First-principles data

PBEsol run on Mg7Zr2S11 [Immm] finished: formation energy per atom = -1.47 eV per atom
r²SCAN+D4 run on WSb2O6 [P2_1/c] finished: formation energy per atom = -1.86 eV per atom
r²SCAN run on Tl4U3O11 [C2/m] finished: formation energy per atom = -2.47 eV per atom
r²SCAN+U run on Ga2Cr3O8 [P-1] finished: formation energy per atom = -2.18 eV per atom
r²SCAN+U run on Fe4SiO5(PO4)F [I-4m2] finished: formation energy per atom = -2.21 eV per atom
r²SCAN run on BaErCuS3 [Cmcm] finished: formation energy per atom = -2.00 eV per atom
r²SCAN run on Co2SnS4 [I-42m] finished: formation energy per atom = -0.47 eV per atom
r²SCAN+U run on Rb2HgMnCl6 [Fm-3m] finished: formation energy per atom = -1.64 eV per atom